Computed values

Calculations on Y2HfC3 in I4/mmm with rev-vdW-DF2 yield a formation energy per atom of -0.38 eV atom⁻¹. With PET-OMat-S (machine-learned potential), we obtain for cubic Mn4Ni3Co in Im-3m, No. 229 a formation energy per atom of -0.07 eV atom⁻¹.